DFT results

At the PBE0-D3(BJ) level, the gas-phase reaction VCl3(SMe) → VCl3 + SMe shows a V-S distance to the leaving ligand in the reactant of 2.160 Å, a total Wiberg-Mayer bond order to the leaving ligand of 1.29, a relaxed force constant of the bond that breaks of 245 N/m, a Bader charge on the leaving ligand in the reactant of -0.22 e and an electronic dissociation energy to unrelaxed fragments of 247 kJ/mol.